Calculated properties

According to r²SCAN, a Ga atom (neighbours O at 1.86, 1.87, 1.91, 1.92 and 2.10 Å; nearest metal Ga at 2.80 Å; 2.49 Å from the defect) at interstitial H (charge +1; as a hydroxyl; nearest metals Ga at 2.5 Å, In at 2.6 Å, Zn at 2.7 Å, Ga at 2.9 Å and Ga at 3.3 Å) in amorphous In-Ga-Zn oxide (In:Ga:Zn = 1:3:2) (remark: not checked against measurements; a learned potential made the glass; without the cell's charged background, about 0.2 eV higher per unit of positive charge; with the core hole its sign may differ) has an initial-state Ga 1s core-level binding energy shift relative to the Ga average in the defect-free film of -0.06 eV and a Ga 1s binding energy shift without final-state effects, relative to the same atom in the absence of the defect of 0.46 eV. At the r²SCAN level, a Ga atom (bonded to 4 O; 3.53 Å from the defect) at interstitial H (charge +1; as a hydroxyl; nearest metals Ga at 2.5 Å, In at 2.8 Å, In at 2.9 Å, In at 3.0 Å and In at 3.0 Å) in low-density amorphous structure of InGaZnO4 at 4.75 grams per cubic centimetre (remark: not checked against measurements; a learned potential made the glass; includes a lasting rearrangement of the glass; without the cell's charged background, about 0.2 eV higher per unit of positive charge; with the core hole its sign may differ) shows an initial-state Ga 1s core-level binding energy shift relative to the Ga average in the defect-free film of 0.09 eV and a Ga 1s binding energy shift without final-state effects, relative to the same atom in the absence of the defect of 0.01 eV. According to r²SCAN, a Ga atom (bonded to 4 O; 2.36 Å from the defect) at interstitial H (charge -1; as a hydroxyl; nearest metals Ga at 2.4 Å, Ga at 2.5 Å, Ga at 2.5 Å, Ga at 2.6 Å and Ga at 2.9 Å) in amorphous Ga2O3 (remark: not checked against measurements; a learned potential made the glass; metals trap two of the electrons, and in HSE06 such forms are almost never as stable as charge +1; without the cell's charged background, about 0.2 eV higher per unit of positive charge; with the core hole its sign may differ) has an initial-state Ga 1s core-level binding energy shift relative to the Ga average in the defect-free film of 0.42 eV and a Ga 1s binding energy shift without final-state effects, relative to the same atom in the absence of the defect of 0.21 eV. At the r²SCAN level, a Ga atom (bonded to 5 O; 3.32 Å from the defect) at an O vacancy (charge 0; the missing O was bonded to 3 In and 1 Ga; nearest metals Ga at 1.8 Å, In at 1.8 Å, In at 2.2 Å, In at 2.5 Å and Ga at 3.3 Å) in amorphous In-Ga oxide (In:Ga = 1:1) (remark: not checked against measurements; a learned potential made the glass; with the core hole its sign may differ) shows an initial-state Ga 1s core-level binding energy shift relative to the Ga average in the defect-free film of 0.37 eV and a Ga 1s binding energy shift without final-state effects, relative to the same atom in the absence of the defect of 0.14 eV. According to r²SCAN, a Ga atom (bonded to 4 O; 3.09 Å from the defect) at an O vacancy (charge 0; the missing O was bonded to 2 In and 2 Ga; nearest metals In at 2.0 Å, In at 2.0 Å, Ga at 2.1 Å, Ga at 2.5 Å and Ga at 3.1 Å) in amorphous indium gallium oxide with an atomic In:Ga ratio of 1:5 (remark: not checked against measurements; a learned potential made the glass; with the core hole its sign may differ) has an initial-state Ga 1s core-level binding energy shift relative to the Ga average in the defect-free film of -0.35 eV and a Ga 1s binding energy shift without final-state effects, relative to the same atom in the absence of the defect of 0.06 eV. According to r²SCAN, a Ga atom (neighbours O at 1.80, 1.83, 1.87 and 1.93 Å; nearest metal Ga at 3.05 Å; 2.4 Å from the defect) at interstitial H (charge +1; as a hydroxyl; nearest metals Ga at 2.4 Å, Zn at 2.6 Å, In at 2.7 Å, Ga at 2.8 Å and In at 2.9 Å) in a-InGaZnO (In:Ga:Zn = 2:2:1) (remark: not checked against measurements; a learned potential made the glass; without the cell's charged background, about 0.2 eV higher per unit of positive charge; with the core hole its sign may differ) has an initial-state Ga 1s core-level binding energy shift relative to the Ga average in the defect-free film of 0.27 eV and a Ga 1s binding energy shift without final-state effects, relative to the same atom in the absence of the defect of 0.48 eV. At the r²SCAN level, a Ga atom (neighbours O at 1.88, 1.89, 1.92 and 2.00 Å; H at 1.70 Å; nearest metal Zn at 3.02 Å; 1.7 Å from the defect) at an O vacancy holding one H (charge -1; as H on metal; the missing O was bonded to 2 In and 2 Ga; nearest metals In at 2.0 Å, In at 2.3 Å, Ga at 2.3 Å, Ga at 2.3 Å and In at 2.9 Å) in a-InGaZnO (In:Ga:Zn = 3:2:1) (remark: not checked against measurements; a learned potential made the glass; it may ionize in a larger cell; metals trap two of the electrons, and in HSE06 such forms are almost never as stable as charge +1; without the cell's charged background, about 0.2 eV higher per unit of positive charge; with the core hole its sign may differ) shows an initial-state Ga 1s core-level binding energy shift relative to the Ga average in the defect-free film of 0.59 eV and a Ga 1s binding energy shift without final-state effects, relative to the same atom in the absence of the defect of 0.14 eV. At the r²SCAN level, a Ga atom (bonded to 4 O; 3.16 Å from the defect) at an O vacancy holding one H (charge +1; as H on metal; the missing O was bonded to 3 In and 1 Ga; nearest metals In at 2.1 Å, In at 2.4 Å, In at 2.5 Å, Ga at 3.2 Å and Ga at 3.4 Å) in amorphous indium gallium oxide with an atomic In:Ga ratio of 3:1 (remark: not checked against measurements; a learned potential made the glass; includes a lasting rearrangement of the glass; without the cell's charged background, about 0.2 eV higher per unit of positive charge; with the core hole its sign may differ) shows an initial-state Ga 1s core-level binding energy shift relative to the Ga average in the defect-free film of 0.24 eV and a Ga 1s binding energy shift without final-state effects, relative to the same atom in the absence of the defect of 0.20 eV.